## TaIrCu4 (F-43m), neutral Ta vacancy, 24-atom cell
mBEEF results
average DOS within approximately ±0.4 eV of the Fermi level: 0.545 states/eV per atom

## ZrTiPd (P4/mmm), neutral Ti vacancy, 54-atom cell
DFT (LDA) results
average DOS within approximately ±0.4 eV of the Fermi level: 0.891 states/eV per atom

## ScZr2Rh4Zn (R-3m), Li substituting for Zn, 1 in 4
DFT-r2SCAN results
average DOS within approximately ±0.4 eV of the Fermi level: 0.510 states/eV per atom

## TaPd<sub>7</sub> (C2/m), neutral Pd vacancy (V<sub>Pd</sub>) (next to 12 Pd), 32-atom supercell
r²SCAN+SOC results
average DOS within approximately ±0.4 eV of the Fermi level: 0.576 states/eV per atom

## Mg<sub>4</sub>PdBi (C2/c)
optB88-vdW results
average DOS within approximately ±0.4 eV of the Fermi level: 0.311 states/eV per atom

## ZrNi<sub>2</sub>Si<sub>2</sub> (I4/mmm), Zn-on-Si substitution (Zn<sub>Si</sub>), sublattice concentration 1/10
DFT-r2SCAN results
average DOS within approximately ±0.4 eV of the Fermi level: 0.616 states/eV per atom

## CaMg<sub>5</sub>La<sub>2</sub> (C2/m), neutral La-on-Ca antisite (La<sub>Ca</sub>), 32-atom supercell
HISS results
average DOS within approximately ±0.4 eV of the Fermi level: 0.611 states/eV per atom

## AuIn<sub>3</sub>SnSb (Pmm2), Ga-on-Sn substitution (Ga<sub>Sn</sub>), sublattice concentration 1/4
DFT-HSE06 results
average DOS within approximately ±0.4 eV of the Fermi level: 0.400 states/eV per atom

## La<sub>2</sub>Au<sub>3</sub>Zn<sub>6</sub> (P31m)
r²SCAN+D4 results
average DOS within approximately ±0.4 eV of the Fermi level: 0.545 states/eV per atom

## Mn<sub>2</sub>Rh<sub>9</sub>Cu (P4/mmm), neutral Rh vacancy (V<sub>Rh</sub>) (site 1 of 4), 48-atom supercell
DFT-r2SCAN results
average DOS within approximately ±0.4 eV of the Fermi level: 1.253 states/eV per atom
spin polarization near the Fermi level: 32.40 %
total magnetic moment per cell: 27.39 μ_B
maximum local spin moment: 3.849 μ_B

## CoSn<sub>2</sub> (I4/mcm), Nb-on-Sn substitution (Nb<sub>Sn</sub>), sublattice concentration 1/16
TM results
average DOS within approximately ±0.4 eV of the Fermi level: 0.570 states/eV per atom

## La<sub>2</sub>PtPdP<sub>2</sub> (P-6m2), S-on-P substitution (S<sub>P</sub>) (next to 3 Pd), sublattice concentration 1/8
DFT-HSE06 results
average DOS within approximately ±0.4 eV of the Fermi level: 0.349 states/eV per atom

## Ag<sub>6</sub>SnSb (P4/mmm), Mg-on-Sn substitution (Mg<sub>Sn</sub>), sublattice concentration 1/4
DFT-HSE06 results
remark: doubtful
average DOS within approximately ±0.4 eV of the Fermi level: 0.261 states/eV per atom

## Nb2MoWSe8 (Pm)
optB88-vdW results
average DOS within approximately ±0.4 eV of the Fermi level: 0.416 states/eV per atom

## ScRuNiZn (F-43m), Nb-on-Sc substitution (Nb<sub>Sc</sub>), sublattice concentration 1/8
r²SCAN+SOC results
average DOS within approximately ±0.4 eV of the Fermi level: 0.563 states/eV per atom

## TiMo<sub>3</sub>S<sub>6</sub>Se<sub>2</sub> (Pmm2)
DFT (LDA) results
average DOS within approximately ±0.4 eV of the Fermi level: 0.371 states/eV per atom

## ScRu<sub>2</sub>Ge<sub>2</sub> (I4/mmm), Ga-on-Ge substitution (Ga<sub>Ge</sub>), dopant: Ga, 25%
DFT (LDA) results
average DOS within approximately ±0.4 eV of the Fermi level: 0.565 states/eV per atom

## ScPt<sub>2</sub>Sn (P6<sub>3</sub>/mmc)
DFT-HSE06 results
average DOS within approximately ±0.4 eV of the Fermi level: 0.315 states/eV per atom

## MgIrRhAl (F-43m), neutral Mg vacancy (V<sub>Mg</sub>), 32-atom supercell
r²SCAN+D3(BJ) results
average DOS within approximately ±0.4 eV of the Fermi level: 0.383 states/eV per atom

## Y3GeTe2 (C2/m), Hf substituting for Y (site 2 of 2), 1 in 18
DFT-PBEsol results
average DOS within approximately ±0.4 eV of the Fermi level: 0.341 states/eV per atom

## Sr<sub>3</sub>BiO<sub>6</sub> (R-3), Sb-on-Bi substitution (Sb<sub>Bi</sub>) (site 2 of 2), sublattice concentration 1/4
DFT-r2SCAN results
average DOS within approximately ±0.4 eV of the Fermi level: 0.901 states/eV per atom

## Sc<sub>5</sub>O<sub>2</sub> (P-1)
BLYP results
average DOS within approximately ±0.4 eV of the Fermi level: 1.097 states/eV per atom

## SnSiGe<sub>2</sub> (P3m1)
rev-vdW-DF2 results
average DOS within approximately ±0.4 eV of the Fermi level: 0.124 states/eV per atom

## Hf6MnSn2 (P-62m)
rVV10 results
average DOS within approximately ±0.4 eV of the Fermi level: 0.883 states/eV per atom